Calculated properties

| Crystal | Symmetry | Case | Functional | Remark | Result | experiment |
|---|---|---|---|---|---|---|
| hexagonal ordered Cs2RbSb0.5P0.5 | No. 187 | - | PBEsol | without LO-TO splitting | maximum zone-center phonon frequency (no LO-TO splitting) 119 cm⁻¹ | - |
| UCdO4 | Cmmm | +2.4% uniaxial strain along [001] | BEEF-vdW | - | theoretical minimum direct band gap 1.950 eV | - |
| monoclinic ordered Sn0.375Ge0.4375Si0.1875 | No. 6 | - | TPSS | doubtful: it includes the strain energy of another functional's geometry | ΔE_f 0.11 eV per atom | - |
| cubic CsVCl6 | No. 216 | - | PBEsol | - | ΔE_f -1.34 eV per atom | - |
| Sb2S3 | R-3c | at 0.5 GPa | GLLB-SC | - | hole effective mass (harmonic mean over directions) 0.878 m0 | - |
| monoclinic C26H12F2N2O4 | No. 14 | at 1 GPa | HSE06+D3 | - | theoretical electronic band gap 2.39 eV | - |
| C15 ScNi2 | - | - | r2SCAN | - | electronic density of states near the Fermi level (within about 0.2 eV) 0.685 states/eV per atom | - |
| orthorhombic TaMo3 | No. 71 | - | r2SCAN | - | electronic density of states near the Fermi level (within about 0.2 eV) 0.437 states/eV per atom; Fermi-surface average of v_F 7.712 10⁵ m/s | - |
| rhombohedral SrCa3MgIn3 | No. 166 | R-3m order with 50% unlike pairs | r2SCAN | - | volume 30.0 A^3/atom | - |
| hexagonal NaBeP | No. 194 | - | optPBE-vdW | - | theoretical electronic band gap 1.56 eV | - |
| tetragonal Sc3CoIn2 | No. 123 | at 10 GPa | PBEsol+DMFT | - | long-time d-shell moment in the paramagnet (maximum over sites) 0.316 Bohr magnetons; largest instantaneous d-electron local moment 1.445 Bohr magnetons; quasiparticle mass enhancement factor m*/m_b 1.203 | - |
| tetragonal MoRh2Ga | No. 139 | - | r2SCAN | - | volume 14.2 A^3/atom | - |
| tetragonal KTlCl4 | No. 88 | +3% biaxial strain in the (100) plane | HSE12 | - | theoretical electronic band gap 4.23 eV | - |
| In6GaSb7 | R3 | - | MACE-MPA-0 (machine-learned potential) | - | VRH shear modulus G 18.64 GPa; E_Hill 48.72 GPa; elastic tensor component C11 72.64 GPa; elastic tensor component C12 29.36 GPa; elastic tensor component C13 23.95 GPa; elastic tensor component C33 78.56 GPa | - |
| monoclinic ordered KTa0.5Nb0.5O3 | No. 8 | +1% uniaxial strain along [001] | r2SCAN | - | theoretical electronic band gap 2.51 eV | unstrained KTa0.5Nb0.5O3 (alloy): band gap = 3.6 eV |
| rhombohedral InGaCrAlO6 | No. 146 | spins parallel | SOGGA | - | highest spin moment of any atom 2.773 Bohr magnetons | - |